Crystal; Symmetry; Functional; Result
Ca5AgGa2; I4/mcm; r2SCAN; "number of 4d electrons per silver atom in filled states 9.9; normalized first moment of the occupied Ag 4d projected density of states about EF -4.82 eV; number of 4s electrons per gallium atom in filled states 1.6; normalized first moment of the occupied Ga 4s projected density of states about EF -5.82 eV; number of 4p electrons per gallium atom in filled states 3.3; normalized first moment of the occupied Ga 4p projected density of states about EF -1.28 eV"
MnTi5N6; C2/m; r2SCAN; "number of 3d electrons per manganese atom in filled states 5.3; normalized first moment of the occupied Mn 3d projected density of states about EF -3.09 eV; number of 3d electrons per titanium atom in filled states 2.4; normalized first moment of the occupied Ti 3d projected density of states about EF -4.07 eV; number of 2p electrons per nitrogen atom in filled states 4.2; normalized first moment of the occupied N 2p projected density of states about EF -5.29 eV"
cubic AmFeSrKO6; F-43m; r2SCAN+U; "number of 3p electrons per potassium atom in filled states 5.9; occupied K 3p band centre relative to the VBM -11.64 eV; number of 3d electrons per iron atom in filled states 5.6; occupied Fe 3d band centre relative to the VBM -5.89 eV; number of 6d electrons per americium atom in filled states 1.6; occupied Am 6d band centre relative to the VBM -3.44 eV"
SrAu6Ge4; I-42m; r2SCAN; "number of 5d electrons per gold atom in filled states 9.6; normalized first moment of the occupied Au 5d projected density of states about EF -5.02 eV; number of 4s electrons per germanium atom in filled states 1.7; normalized first moment of the occupied Ge 4s projected density of states about EF -8.63 eV; number of 4p electrons per germanium atom in filled states 3.0; normalized first moment of the occupied Ge 4p projected density of states about EF -3.62 eV"
tetragonal BiSn3Au4Ba2; P-4m2; r2SCAN; "number of 5p electrons per barium atom in filled states 6.0; normalized first moment of the occupied Ba 5p projected density of states about EF -13.78 eV; number of 5d electrons per gold atom in filled states 9.7; normalized first moment of the occupied Au 5d projected density of states about EF -4.73 eV; number of 5s electrons per tin atom in filled states 1.7; normalized first moment of the occupied Sn 5s projected density of states about EF -7.26 eV"
tetragonal CaRbCsH4; I4mm; r2SCAN; "number of 5p electrons per cesium atom in filled states 6.0; occupied Cs 5p band centre relative to the VBM -7.67 eV; number of 4p electrons per rubidium atom in filled states 6.0; occupied Rb 4p band centre relative to the VBM -10.38 eV; number of 1s electrons per hydrogen atom in filled states 1.6; occupied H 1s band centre relative to the VBM -0.71 eV"
orthorhombic Ta2Rb4S11; Pca21; r2SCAN+rVV10; "number of 4p electrons per rubidium atom in filled states 6.0; occupied Rb 4p band centre relative to the VBM -10.39 eV; number of 5d electrons per tantalum atom in filled states 3.7; number of 3p electrons per sulfur atom in filled states 4.5; occupied S 3p band centre relative to the VBM -2.66 eV"
orthorhombic Ag2RhCa3; Cmmm; r2SCAN; "number of 4d electrons per rhodium atom in filled states 9.0; normalized first moment of the occupied Rh 4d projected density of states about EF -1.62 eV; number of 4d electrons per silver atom in filled states 9.9; normalized first moment of the occupied Ag 4d projected density of states about EF -5.10 eV"